| Compound | Symmetry | Theory | Mean electron mass [electron masses] |
|---|---|---|---|
| ordered HgAl0.5Ga1.5Se2 | Cm | AK13 | 0.54 |
| Ag2N2C2SO | Pm | DFT-r2SCAN | 0.68 |